First-principles data

Al diffusion along the [1-100] symmetric tilt boundary with a (11-23) boundary plane in hcp Ru | PBEsol (remark: the same calculation in r2SCAN missed its lab check) | segregation energy from its most stable site in bulk Ru (negative if bound): -0.84 eV